compound  space group  case  method  γ_surf [J/m^2]
BiAlO3  Pcca  (101) surface  DFT (r2SCAN)  0.60